DFT results

formula & case & method & remark & Ru 3d5/2 binding energy (referenced to the Fermi level, calibrated to one measured line) [eV] & XPS chemical shift of Ru 3d5/2 from the substrate component [eV] \\
\hline
bare Ru(0001) slab & surface Ru atom (bonded to H and 9 Ru; level with the adsorbate-free surface's top heavy atom) beside reacted EtI (split into C2H5 (on Ru) and I (on Ru)), coverage 0.99 per nm² & RPBE ΔSCF on r2SCAN+rVV10 geometries & its lab check passed, but had no case like this; other products may be lower & 279.67 & -0.33 \\